NH₃/hydroxylated bixbyite Y₂O₃(111), bridging OH density 3.1 nm⁻², coverage 0.52 per nm², intact by RPA@PBEsol//r2SCAN+rVV10 (remark: not checked against measurements; a bond of the surface opens) -> E_slab+ads − E_slab − E_ads,free -0.76 eV
the gas-phase reaction SeH(OiPr) → SeH(OH) + propene by transition-state theory on ωB97M(2)//PBE0-D3(BJ) (remark: not checked against measurements) -> base-10 logarithm of the high-pressure limiting rate constant (in s⁻¹) at 200 °C -12.8, base-10 logarithm of the high-pressure limiting rate constant (in s⁻¹) at 300 °C -8.2, base-10 logarithm of the high-pressure limiting rate constant (in s⁻¹) at 400 °C -4.9
the gas-phase reaction MoCp2H2 + H2 → MoCpH3 + CpH by r2SCAN-D4//PBE0-D3(BJ) (remark: not checked against measurements; a ground state's spin is unsure) -> ΔH_rxn at 298 K 315.4 kJ mol⁻¹
amorphous multicomponent oxide with In, Ga and Zn cations in a mole ratio of 1:4:1, In atom (bonded to 5 O at 2.03 to 2.26 Å), defect-free, quenched sample 1 by r²SCAN (remark: such values missed their lab check, which had only other elements; a learned potential made the glass; the sign means little, as η is near 1) -> nuclear quadrupole interaction constant C_Q(¹¹⁵In) -241 MHz, electric field gradient asymmetry parameter 0.91
wurtzite GaN [P63mc], P on N's site next to interstitial H, charge 0, spin 1/2, about Cs symmetry, nucleus: N with 4 Ga at 1.94 to 1.96 Å, 4.93 Å from the atom with the most spin by HSE (remark: this charge is never the stable one) -> smallest-magnitude principal value of the ¹⁴N hyperfine tensor 12.2 MHz, principal component of A(¹⁴N) with the second-largest magnitude 12.3 MHz, ¹⁴N HFC tensor principal value of greatest magnitude 17.9 MHz, core contribution to A_iso(¹⁴N) -1.64 MHz
an adlayer of atomic O on Al-terminated Al3Ti(110), 1.4 nm² cell by rev-vdW-DF2 (remark: the surface itself rearranges; lies above a mixture of thinner and denser layers in rev-vdW-DF2; may be far too high, as forms that rebuild the surface were set aside) -> eΦ at an adsorbate coverage of 12.9 per nm² 5.20 eV, eΦ at an adsorbate coverage of 15.0 per nm² 5.50 eV, eΦ at an adsorbate coverage of 17.1 per nm² 5.60 eV
w-AlN, Mgᵢ by DD-RSH-CAM (remark: this charge state isn't settled) -> shortest Mg–N bond length, q = +2 2.00 Å, shortest Mg–N bond length, q = 0 1.99 Å
gas-phase reaction Si(CH3)3(OCH3) + Si(OH)(CH3)(OSiH3)2 → Si(CH3)(OSiH3)2(OSi(CH3)3) + CH3OH, second reactant: a molecular model of a silanol beside a methyl; surface modeled: a low-k organosilicate by transition-state theory with Eckart tunneling on ωB97M-V//ωB97X-D3(BJ) (remark: not checked against measurements) -> log₁₀ of the rate coefficient in cm³ molecule⁻¹ s⁻¹ at 100 °C in the high-pressure limit -30.6, log₁₀ of the rate coefficient in cm³ molecule⁻¹ s⁻¹ at 200 °C in the high-pressure limit -27.8, log₁₀ of the rate coefficient in cm³ molecule⁻¹ s⁻¹ at 300 °C in the high-pressure limit -26.0, log₁₀ of the rate coefficient in cm³ molecule⁻¹ s⁻¹ at 400 °C in the high-pressure limit -24.7
α-quartz O₂Si, Sn(Si)-Oᵢ associate, charge +1, spin 1/2, about C1 symmetry, nucleus: Si with 4 O at 1.59 to 1.62 Å, 5.17 Å from the atom with the most spin by HSE (remark: the isotropic part lacks core polarization) -> smallest-magnitude principal value of the ²⁹Si hyperfine tensor 0.16 MHz, median-magnitude eigenvalue of A(²⁹Si) 0.55 MHz, ²⁹Si principal hyperfine coupling constant of largest magnitude 0.58 MHz
gaseous SiEtF2⁻, singlet, anion of: ethyldifluorosilicon by ωB97X-D3(BJ) -> charge on the Si atom from Hirshfeld population analysis (HPA) -0.09 e, Hirshfeld charge of the ethyl ligand -0.32 e, per-atom F Hirshfeld charge -0.29 e
bare copper(111), (cyclopentadienyl)tris(dimethylamido)hafnium adsorbed on a full inhibitor layer of diethyl sulfide (bound by Et2S → C4H9S* + ½ H2; 2.7 per nm²), 1.48 nm² cell by transition-state theory on optB88-vdW//r2SCAN+rVV10 (remark: not checked against measurements; with estimated vibrations) -> log10 of the rate coefficient for molecular desorption in s⁻¹ at 150 °C 9.2, log10 of the rate coefficient for molecular desorption in s⁻¹ at 250 °C 11.1, log10 of the rate coefficient for molecular desorption in s⁻¹ at 350 °C 12.4
clean (111) surface of iridium, surface Ir atom (bonded to 9 Ir, and to C of the adsorbate; 0.1 Å above the adsorbate-free surface's top heavy atom) beside intact adsorbed (1,3-cyclohexadiene)(methylcyclopentadienyl)iridium, coverage 0.98 per nm² by r2SCAN+rVV10 (remark: partly dissociated, with a bond stretched by over 18%) -> length of the shortest iridium–iridium bond 2.67 Å, upper end of the Ir–Ir bond-length range 2.85 Å, Ir(surface)-C(adsorbate) bond distance 2.10 Å
SnH₃⁺ + SH + 2e⁻ channel in electron ionization of gas-phase SnH₃(SH) by CCSD(T)//ωB97X-D3(BJ) (remark: not checked against measurements) -> thermochemical threshold at 0 K 10.71 eV
Zn-Sn co-doped wurtzite AlN with 12.5% Zn and 12.5% Sn on the cation sites, stress-free, one quasi-random Al36Zn6Sn6N48 cell by LDA -> c-axis longitudinal speed of sound under open-circuit conditions 9.13 km s⁻¹
Br* on clean NiAl(110), coverage 1.08 per nm² by rev-vdW-DF2 (remark: the same calculation in r2SCAN+rVV10 missed its lab check) -> E_slab+ads − E_slab − E_ads,free -2.97 eV, Ead referenced to 0.5 Br₂ -1.73 eV
wurtzite-type ZnO with calcium substituted on 41.7% of the cation sites, stress-free, one quasi-random Zn28Ca20O48 cell by HSE (remark: not checked against measurements) -> unit-cell parameter a 3.495 Å, lattice constant c 5.248 Å